HfZrAs2P2 in Pm, [100] axis strained uniaxially by -1.2% | PBE | density of states N(E) averaged over approximately E_F ± 0.4 eV: 0.179 states/eV per atom | E(ε) − E(0): 1.512 meV atom⁻¹ | uniaxial stress (tension positive): -2.155 GPa
Zr7C3N4 in C2/m, +1.6% biaxial strain in (001), no Poisson relaxation | PBEsol | density of states N(E) averaged over approximately E_F ± 0.4 eV: 0.275 states/eV per atom
HfNb2TiO8 in Pm, [100] axis strained uniaxially by +1.2% | LDA | density of states N(E) averaged over approximately E_F ± 0.4 eV: 0.438 states/eV per atom
B3N2P in P3m1 | r2SCAN | density of states N(E) averaged over approximately E_F ± 0.4 eV: 0.051 states/eV per atom
Si6C5Ge in Cm, +4.5% shear strain between [100] and [010] | PBE+D3 | density of states N(E) averaged over approximately E_F ± 0.4 eV: 0.084 states/eV per atom
Fe2CoPtNi8 in Amm2 | PBE | density of states N(E) averaged over approximately E_F ± 0.4 eV: 1.007 states/eV per atom | spin polarization ratio near the Fermi energy: -55.60 % | maximum atom-resolved spin moment: 2.877 μB
Li2Au3Cl6 in C2/m, under 4.5 GPa | PBE (remark: doubtful) | density of states N(E) averaged over approximately E_F ± 0.4 eV: 0.333 states/eV per atom
Al3Ga3N4Sb2 in Amm2 | optB88-vdW (remark: doubtful) | density of states N(E) averaged over approximately E_F ± 0.4 eV: 0.261 states/eV per atom
Ta6NbC7 in Immm, under biaxial strain of -2% in the (010) plane | r2SCAN | density of states N(E) averaged over approximately E_F ± 0.4 eV: 0.294 states/eV per atom | mean in-plane stress σ_∥ (positive = tensile): -19.47 GPa
HfOs2 in P63/mmc | PBEsol | density of states N(E) averaged over approximately E_F ± 0.4 eV: 0.866 states/eV per atom
Ba2Ni5Ge4 in C2/m, +1.6% biaxial strain in (010), no Poisson relaxation | r2SCAN | density of states N(E) averaged over approximately E_F ± 0.4 eV: 0.564 states/eV per atom | E(ε) − E(0): 4.862 meV atom⁻¹ | mean in-plane stress σ_∥ (positive = tensile): 2.538 GPa
Sc3Ta2N3O4 in I-4m2 | r2SCAN | density of states N(E) averaged over approximately E_F ± 0.4 eV: 0.402 states/eV per atom
Cu15Al4 in P4/mmm, under biaxial strain of +4.5% in the (001) plane | PBE | density of states N(E) averaged over approximately E_F ± 0.4 eV: 0.308 states/eV per atom
Pt7NiGe3Si5 in Pm, under biaxial strain of -1.2% in the (001) plane | PBE | density of states N(E) averaged over approximately E_F ± 0.4 eV: 0.288 states/eV per atom
Zn2PBr in P-6m2 | rev-vdW-DF2 | density of states N(E) averaged over approximately E_F ± 0.4 eV: 0.307 states/eV per atom
HfVAlC in P-3m1, P-3m1 chemical order, 0% hetero-pairs | optB88-vdW | density of states N(E) averaged over approximately E_F ± 0.4 eV: 0.492 states/eV per atom
Hf3W5N8 in Pmm2, fixed Hf3Nb5N8 cell | WC | density of states N(E) averaged over approximately E_F ± 0.4 eV: 0.289 states/eV per atom
Y3Al2 in P42/mnm, +2.4% uniaxial strain along [001] | PBEsol | density of states N(E) averaged over approximately E_F ± 0.4 eV: 1.193 states/eV per atom
W3AlC2 in P63/mmc, -2.4% uniaxial strain along [0001] | PBEsol | density of states N(E) averaged over approximately E_F ± 0.4 eV: 0.632 states/eV per atom | E(ε) − E(0): 6.580 meV atom⁻¹ | uniaxial stress (tension positive): -7.245 GPa
ZrTi2N3 in C2/m, Immm ordering | PBEsol | density of states N(E) averaged over approximately E_F ± 0.4 eV: 0.416 states/eV per atom
Ni7Si4 in P-6m2, under biaxial strain of +0.5% in the (0001) plane | PBEsol | density of states N(E) averaged over approximately E_F ± 0.4 eV: 0.484 states/eV per atom | E(ε) − E(0): 0.732 meV atom⁻¹ | mean in-plane stress σ_∥ (positive = tensile): 2.362 GPa
IrCoCu4Al6 in P2/m | LDA | density of states N(E) averaged over approximately E_F ± 0.4 eV: 0.349 states/eV per atom
MoRu11 in R32, uniaxial strain ∥ [1-100]: +1%, transverse dimensions constant | vdW-DF | density of states N(E) averaged over approximately E_F ± 0.4 eV: 0.933 states/eV per atom
AgCu3As4S4 in Pm | PW91 | density of states N(E) averaged over approximately E_F ± 0.4 eV: 0.099 states/eV per atom